DFT results

At the r2SCAN+rVV10//rev-vdW-DF2 level, the reaction WCl5* + BH2* → WCl4* + BH2Cl* on W(110) (remark: this method puts whole depositions too far uphill) shows a reaction energy relative to isolated adsorbed species, without coadsorbate interactions of 0.03 eV.
According to r2SCAN+rVV10, the reaction MoCl5 → MoCl5* (between the inhibitors) at a full inhibitor layer of methanethiol (bound by MeSH → CH3S* + ½ H2; 6.2 per nm²) on clean TiN (100) facet (cell footprint 1.78 nm²) (remark: not checked against measurements) has a final-state energy with products adsorbed, relative to reactants at infinite separation of -2.63 eV.
According to ωB97M-V//r2SCAN+rVV10, the reaction N-H* + HfCl4 → N-HfCl3* + HCl on Si$_{3}$N$_{4}$ (amorphous, 4.3 F and 4.3 NH per nm² of surface) (cell footprint 1.16 nm²) (remark: not checked against measurements; its edge-sharing tetrahedra may be unusually reactive; one patch of a glass that a learned potential made; the slab has a lower form) has a final-state energy with products adsorbed, relative to reactants at infinite separation of -0.07 eV, an overall reaction energy, separated reactants to separated products of 0.26 eV and an energy cost of desorbing the volatile by-product of 0.33 eV.
At the r2SCAN+rVV10//rev-vdW-DF2 level, Cl loss from SiBr$_{2}$Cl$_{2}$* to give SiBr$_{2}$Cl* and Cl* on the Si-terminated (10$\bar{1}$1) facet of hexagonal-phase MoSi$_{2}$ (remark: not checked against measurements; the surface itself rearranges) shows a reaction energy relative to isolated adsorbed species, without coadsorbate interactions of -1.03 eV.
At the rev-vdW-DF2 level, the reaction Ru(CH3NC(CH3)NCH2)* → Ru* + CH3NC(CH3)NCH2* on Ru/Si-terminated CsCl-type RuSi(110) (remark: this method puts whole depositions too far uphill) shows a reaction energy relative to isolated adsorbed species, without coadsorbate interactions of 0.64 eV.
According to optB88-vdW//rev-vdW-DF2, the reaction CO2* → CO* + O* on Al/Co-terminated CoAl(110) (remark: not checked against measurements) has a reaction energy relative to isolated adsorbed species, without coadsorbate interactions of -1.48 eV.
At the rev-vdW-DF2//r2SCAN+rVV10 level, the reaction GeCl2(g) → GeCl2* (addition to dangling bonds; the Ge atom bridges the two sites) at two neighbouring rebonded atoms at a step's foot (bare Si and bare Si) on otherwise hydrogen-terminated Si(001) 2x1 surface with rebonded SB-type steps (cell cross-section 4.73 nm² parallel to the surface) (remark: not checked against measurements; other bonds change too) shows a reaction energy relative to the separated reactants of -2.08 eV.
According to ωB97M-V//r2SCAN+rVV10, the reaction [C5H7O2]* + HfCl4 → Cl* + [C5H7O2]HfCl3* at a full inhibitor layer of acetylacetone (enol) (bound by Hacac + OH* → C5H7O2* + H2O; 3.6 per nm²) on amorphous Al$_{2}$O$_{3}$ surface bearing 7.2 OH groups per nm² (cell footprint 1.11 nm²) (remark: not checked against measurements; a product has no bond to the surface, and might desorb; one patch of a glass that a learned potential made; the slab has a lower form) has a final-state energy with products adsorbed, relative to reactants at infinite separation of -1.96 eV.
According to HSE06-D3(BJ)//r2SCAN+rVV10, the reaction [C2H3O2]* + MoF6 → F* + [C2H3O2]MoF5 at a full inhibitor layer of acetic acid (bound by AcOH + OH* → C2H3O2* + H2O; 3.4 per nm²) on amorphous SiO$_{2}$ surface bearing 4.1 OH groups per nm² (cell footprint 1.45 nm²) (remark: not checked against measurements; one patch of a glass that a learned potential made; the separated products may be too high; the slab has a lower form) has an overall reaction energy, separated reactants to separated products of -0.09 eV.
According to r2SCAN+rVV10//rev-vdW-DF2, the reaction Al(N(CH3)2)2(acac)* → Al(N(CH3)2)(acac)* + N(CH3)2* on Al-terminated RuAl(100) (acac: acetylacetonate) (remark: this method puts whole depositions too far uphill) has a reaction energy relative to isolated adsorbed species, without coadsorbate interactions of 0.03 eV.
At the r2SCAN+rVV10//rev-vdW-DF2 level, cleavage of hydrogen from surface-bound TaH$_{2}$, with TaH and H both staying adsorbed, on TaSi$_{2}$(10$\bar{1}$2) terminated by silicon (remark: this method puts whole depositions too far uphill; the surface itself rearranges) shows a reaction energy relative to isolated adsorbed species, without coadsorbate interactions of 0.18 eV.
At the RPBE//rev-vdW-DF2 level, the surface step NH$_{3}$* + F* → NH$_{2}$* + HF* on an Mo(110) slab carrying 7.1 preadsorbed F atoms per nm² (1.12 nm² of surface per periodic cell) (remark: not checked against measurements; the layer rearranges into a higher form than its reference, and a lower one may exist; an adsorbed state may be short-lived) shows a reaction energy relative to isolated adsorbed species, without coadsorbate interactions of 0.83 eV.
According to r2SCAN+rVV10//rev-vdW-DF2, HCOOH* dissociation to HCOO* + H* at the (211) surface of iridium (remark: not checked against measurements) has a reaction energy relative to isolated adsorbed species, without coadsorbate interactions of -1.36 eV.
At the optB88-vdW//rev-vdW-DF2 level, dissociative splitting of N$_{2}$(ads) to 2 N(ads) over Si-terminated CoSi$_{2}$ (111) (remark: not checked against measurements; the surface itself rearranges) shows a reaction energy relative to isolated adsorbed species, without coadsorbate interactions of 0.89 eV.
At the RPBE//rev-vdW-DF2 level, CCC(a) → C2(a) + C(a) on the rhodium (111) surface (remark: not checked against measurements) shows a reaction energy relative to isolated adsorbed species, without coadsorbate interactions of -0.21 eV.
According to ωB97M-V//r2SCAN+rVV10, the reaction O-H* + Ru(EtCp)(NC4H4) → O-Ru(NC4H4)* + EtCpH (Ru(EtCp)(NC4H4) = (ethylcyclopentadienyl)(pyrrolyl)ruthenium) on amorphous HfO$_{2}$ surface bearing 6.7 OH groups per nm² (cell footprint 1.19 nm²) (remark: not checked against measurements; one patch of a glass that a learned potential made) has a final-state energy with products adsorbed, relative to reactants at infinite separation of -0.15 eV, an overall reaction energy, separated reactants to separated products of 0.85 eV and an energy cost of desorbing the volatile by-product of 1.00 eV.
According to RPBE//rev-vdW-DF2, the reaction Al(Me-amd)(CH3)* → Al(CH3)* + Me-amd* on Al/Rh-terminated RhAl(110) (Me-amd: N,N'-dimethylacetamidinate) (remark: this method puts whole depositions too far uphill) has a reaction energy relative to isolated adsorbed species, without coadsorbate interactions of 0.17 eV.
At the optB88-vdW//rev-vdW-DF2 level, the reaction AlClI2* → AlClI* + I* on Al/Sc-terminated Al3Sc(111) (remark: this method puts whole depositions too far uphill) shows a reaction energy relative to isolated adsorbed species, without coadsorbate interactions of -0.10 eV.
At the r2SCAN+rVV10//rev-vdW-DF2 level, cleavage of hydrogen from surface-bound CH$_{3}$CHCH$_{2}$, with CH$_{3}$CHCH and H both staying adsorbed, on Mo$_{3}$Si(110) terminated by silicon (remark: not checked against measurements) shows a reaction energy relative to isolated adsorbed species, without coadsorbate interactions of 0.07 eV.
At the r2SCAN+rVV10//rev-vdW-DF2 level, breakdown of CHCHCHCCCO already adsorbed on ruthenium (10$\bar{1}$1) into CHCHCHCC* and CO* (remark: not checked against measurements) shows a reaction energy relative to isolated adsorbed species, without coadsorbate interactions of -1.01 eV.
At the rev-vdW-DF2//r2SCAN+rVV10 level, the etch step HBr(g) → Br (on 1 Zr) + H (on 1 O) (HBr splitting its H-Br bond, starting over Zr and O) on hydroxylated monoclinic ZrO2(-111), with 4.5 bridging OH per nm² (1.33 nm² cell) (remark: not checked against measurements) shows a reaction energy from separated reactants to product of -1.47 eV.
At the rev-vdW-DF2 level, the reaction ZrI4* + H* → ZrI3* + HI* on Si-terminated ZrSi2(021) (axes c < a < b) (remark: this method puts whole depositions too far uphill) shows a reaction energy relative to isolated adsorbed species, without coadsorbate interactions of 1.02 eV.
According to RPBE//rev-vdW-DF2, the step in which adsorbed AlI$_{3}$ and adsorbed CuI react to give adsorbed AlI$_{4}$ and adsorbed Cu on Al-terminated θ-CuAl$_{2}$(001) (remark: this method puts whole depositions too far uphill; an adsorbate has partly split; the surface itself rearranges) has a reaction energy relative to isolated adsorbed species, without coadsorbate interactions of 0.65 eV.
At the RPBE//rev-vdW-DF2 level, SiCl$_{3}$N(C(CH$_{3}$)(NCH(CH$_{3}$)$_{2}$))(CH(CH$_{3}$)$_{2}$)* → iPr-amd* + SiCl$_{3}$* on the Co/Si-terminated CoSi(100) surface (iPr-amd: N,N'-diisopropylacetamidinate) (remark: not checked against measurements; a lower, chelated state may have been missed) shows a reaction energy relative to isolated adsorbed species, without coadsorbate interactions of -1.82 eV.